First-principles data

* TiRhSn (P63/mmc): OFR2 density of states N(E) averaged over approximately EF ± 0.2 eV 0.672 states/eV per atom
* hafnium palladium germanide (HfPdGe) (P6₃mc, No. 186): GGA-PBEsol density of states N(E) averaged over approximately EF ± 0.2 eV 0.265 states/eV per atom, G_Hill 65.40 GPa, modulus of elasticity (Hill average) 171.6 GPa, stiffness matrix element C11 259.4 GPa, stiffness matrix element C12 147.1 GPa, stiffness matrix element C13 94.43 GPa
* cobalt hafnium silicide (Co₂HfSi₂) (I4/mmm, No. 139), -2% isotropic strain within the (110) plane: r²SCAN density of states N(E) averaged over approximately EF ± 0.2 eV 0.450 states/eV per atom, energy difference ΔE with respect to the unstrained lattice 15.24 meV per atom, average of the two in-plane principal stresses (tension taken as positive) -9.541 GPa
* Sn₃SiGe₄ (Amm2, No. 38): N12 density of states N(E) averaged over approximately EF ± 0.2 eV 0.076 states/eV per atom
* tantalum vanadium molybdenum sulfide (TaVMoS₆) (P3m1, No. 156): DFT-LDA density of states N(E) averaged over approximately EF ± 0.2 eV 0.537 states/eV per atom, spin polarization near the Fermi level -17.74 %, max. atomic spin moment ms 0.602 Bohr magnetons
* tantalum tungsten molybdenum nitride (TaWMo₂N₄) (P-3m1, No. 164), at p = 3 GPa: HSE density of states N(E) averaged over approximately EF ± 0.2 eV 0.271 states/eV per atom
* niobium ruthenium zinc germanide (NbRu₄Zn₂Ge) (P4/mmm, No. 123): r2SCAN-L density of states N(E) averaged over approximately EF ± 0.2 eV 0.789 states/eV per atom
* TaVGa2 (Amm2), +1.6% biaxial strain in the (001) plane: GGA-PBEsol density of states N(E) averaged over approximately EF ± 0.2 eV 0.377 states/eV per atom, avg. Fermi velocity vF 3.303 10⁵ m/s, energy difference ΔE with respect to the unstrained lattice 6.306 meV per atom, average of the two in-plane principal stresses (tension taken as positive) 4.222 GPa
* VWS₂Se₂ (P3m1, No. 156): mBEEF density of states N(E) averaged over approximately EF ± 0.2 eV 0.108 states/eV per atom, spin polarization near the Fermi level -18.56 %, max. atomic spin moment ms 1.189 Bohr magnetons
* silver gallium thallium oxide (Ag₂GaTlO₄) (P-3m1, No. 164): DFT-LDA density of states N(E) averaged over approximately EF ± 0.2 eV 0.216 states/eV per atom
* W-Au-Pd compound W₂AuPd₃ (Pmm2, No. 25), +2.4% axial strain along [001] at fixed cross-section: r2SCAN+D3(BJ)+SOC density of states N(E) averaged over approximately EF ± 0.2 eV 0.527 states/eV per atom, energy difference ΔE with respect to the unstrained lattice 11.25 meV per atom, σ_uniaxial (tensile > 0) 9.546 GPa
* Ti-Nb-Sn compound Ti₂NbSn (Ama2, No. 40), with the lattice vectors of Ti₂VSn: OFR2 (remark: doubtful: the average over energy may be far from the value at the Fermi level itself, and can even change the other way) density of states N(E) averaged over approximately EF ± 0.2 eV 1.396 states/eV per atom
* SnGe (F-43m), +3% biaxial strain in the (001) plane: DFT-LDA density of states N(E) averaged over approximately EF ± 0.2 eV 0.070 states/eV per atom, energy difference ΔE with respect to the unstrained lattice 12.12 meV per atom, average of the two in-plane principal stresses (tension taken as positive) 2.329 GPa
* Ba-Rh-Sn compound BaRh₂Sn (R-3m, No. 166), +1.5% axial strain along [0001] at fixed cross-section: DFT-LDA density of states N(E) averaged over approximately EF ± 0.2 eV 0.735 states/eV per atom, avg. Fermi velocity vF 4.163 10⁵ m/s
* zirconium titanium carbide (Zr₂TiC₃) (Immm, No. 71): HISS density of states N(E) averaged over approximately EF ± 0.2 eV 0.089 states/eV per atom
* VN₂S₆ (R3, No. 146): HISS density of states N(E) averaged over approximately EF ± 0.2 eV 0.329 states/eV per atom
* Hf-Ti-Pd-Cu compound HfTiPdCu (P4mm, No. 99): HISS density of states N(E) averaged over approximately EF ± 0.2 eV 0.466 states/eV per atom, avg. Fermi velocity vF 4.312 10⁵ m/s
* titanium zirconium molybdenum nitride (TiZr₂MoN₄) (P3m1, No. 156): BLYP density of states N(E) averaged over approximately EF ± 0.2 eV 0.684 states/eV per atom, max. atomic spin moment ms 0.000 Bohr magnetons
* BiTeO (I4/mmm), on the lattice of BiSeO: GGA-PBEsol density of states N(E) averaged over approximately EF ± 0.2 eV 0.124 states/eV per atom
* Zr2BiSb (R3m), -2.25% uniaxial strain along [0001], other dimensions held: r2SCAN+SOC density of states N(E) averaged over approximately EF ± 0.2 eV 0.275 states/eV per atom, avg. Fermi velocity vF 2.884 10⁵ m/s
* Sr4Ag2N (I4/mmm): HISS density of states N(E) averaged over approximately EF ± 0.2 eV 0.393 states/eV per atom
* Sc2Au3In2 (R-3m), on the lattice of Sc2Rh3In2: N12 density of states N(E) averaged over approximately EF ± 0.2 eV 0.572 states/eV per atom
* Zr3SiSe (Cmcm): HSE density of states N(E) averaged over approximately EF ± 0.2 eV 0.298 states/eV per atom
* Ti-Ru-Al compound Ti₃Ru₄Al (R-3m, No. 166): r²SCAN density of states N(E) averaged over approximately EF ± 0.2 eV 0.514 states/eV per atom